First-principles data

Crystal  Symmetry  System  Functional  Result
Hf5Ga3  P63/mcm  +1.6% biaxial strain in the (0001) plane, other dimensions held  r²SCAN  mean NN distance 2.780 Å; minimum first-shell coordination distance d_min of Ga 2.761 Å; largest Ga–ligand distance in the first coordination shell 3.337 Å
Y3Au2Mg3  P-62m  on the lattice of Y3Au2Ag3  r²SCAN  mean NN distance 2.934 Å; average distance from the Mg site to its 12 nearest neighbors 3.247 Å